{"formula": "Ti2PtAl3", "sg": "P63/mmc", "case": "+3% biaxial strain in the (0001) plane", "xc": "MS-B86bl", "density of states within about 0.4 eV of the Fermi level [states/eV per atom]": 0.576, "spin polarisation near the Fermi level [%]": -16.28, "largest spin moment on one atom [μB]": 0.985}
{"formula": "Fe₆In₂SnSb", "sg": "P6̄m2", "case": "same cell size and shape as Pd₆In₂SnSb", "xc": "GAM", "net moment [μB per atom]": 1.64}
{"formula": "YLu₃Cu₄C₄", "sg": "Cmmm", "xc": "PBEsol", "transverse speed of sound in a polycrystal [km/s]": 2.626, "elastic Debye temperature [K]": 356.8}
{"formula": "Ti₂Co₄GeAl", "sg": "P4/mmm", "xc": "MACE-MPA-0 (machine-learned potential)", "elastic constant C44 [GPa]": 91.71, "Poisson's ratio (Hill average)": 0.335, "longitudinal speed of sound in a polycrystal [km/s]": 6.173, "transverse speed of sound in a polycrystal [km/s]": 3.072, "elastic Debye temperature [K]": 444.4}
{"formula": "Cd₂MgS₃", "sg": "Cc", "xc": "PBEsol", "volume [Å³ per atom]": 24.0}
{"formula": "RbHg₂InTe₄", "sg": "I222", "xc": "HSE06", "computed smallest direct gap [eV]": 2.120}
{"formula": "NbS₂H", "sg": "R3m", "xc": "r²SCAN+D3(BJ)", "energy of formation [eV per atom]": -1.05}
{"formula": "MnCo₄Ga₃", "sg": "P4/mmm", "xc": "PET-OMat-S (machine-learned potential)", "energy of formation [eV per atom]": -0.23}